DFT results

crystal; system; method; remark; log10 of the rate per vacant site in s⁻¹ for barrier crossing from the gas phase, 1 Torr and 25 °C; log10 of the rate per vacant site in s⁻¹ for barrier crossing from the gas phase, 1 Torr and 250 °C; log10 of the rate per vacant site in s⁻¹ for barrier crossing from the gas phase, 1 Torr and 600 °C; log10(k/s⁻¹) from the adsorbed state at 25 °C; log10(k/s⁻¹) from the adsorbed state at 250 °C
mono-H-terminated Si(111), one H per top-layer Si; "etch step (*Si)SiF3 + HF(g) → *SiH + SiF4(g) (HF breaking the last Si-Si back bond; once the site has reacted with 2 HF), 1.15 nm² surface cell"; transition-state theory on ωB97M-V//r2SCAN+rVV10 with a CCSD(T) cluster correction; r2SCAN+rVV10 missed its lab check on barriers; -24.3; -12.8; -6.6; -18.2; -5.5